DFT results

compound & space group & system & functional & remark & result \\
\hline
BaBr6Ca2 & P-31m, No. 162 & - & DFT (PBEsol) & without LO-TO splitting & maximum zone-center phonon frequency (no LO-TO splitting) 210 cm⁻¹ \\
Ag2Au6Ge(0 1 0) slab & Cmmm, No. 65 & 14.1 Å film & HSE06 hybrid DFT & - & computed E_g 0.0 eV \\
Fe2Pt5Ni3 & P4/mmm & (110) surface, 7.6 Å film & HSE06 hybrid DFT & - & mean density of states in a window of roughly ±0.2 eV centred on E_F 0.341 states/eV per atom; DOS spin polarization near E_F -34.82 %; highest spin moment of any atom 3.712 μB \\
CdSe5Sn4(1 0 0) slab & I4/mmm, No. 139 & 8.4 Å film & SCAN+rVV10 & - & electron affinity χ 4.0 eV \\
CdCl6SbTl(11-20) slab & P312, No. 149 & 6.8 Å film & HSEsol & - & computed E_g^dir 4.548 eV \\
ordered Mg0.5Zn0.5O & Cmmm, No. 65 & neutral vacant Zn site (site 2 of 2), 24-atom cell, from the pure elements & DFT (PBEsol) & - & formation energy E_f 4.2 eV \\
ordered Hf1.5Zr1.5AlC & Cm, No. 8 & - & r2SCAN meta-GGA & - & formation energy from the elements -0.7 eV/atom \\
IrCo2NiGa4 & R-3m & (11-20) surface, 8.2 Å film & PET-OMat-S (machine-learned potential) & - & specific surface energy 1.1 J/m2 \\